RPBE predicts that a 3-atom W cluster on bare NiSi(010), in the setting Pnma, whose b is the shortest axis (lowest form found, including any reaction with the surface) (remark: the same calculation in r2SCAN+rVV10 missed its lab check; may include a change of the surface itself; it reacts with the surface, and a lower structure may well be missing; the thin slab distorts; the surface is metastable, as it has a lower form) has a binding energy per atom against isolated adatoms (positive if bound) of 0.59 eV, an energy per atom relative to the bulk metal of 0.74 eV and a binding energy per atom against free atoms (positive if bound) of 6.92 eV.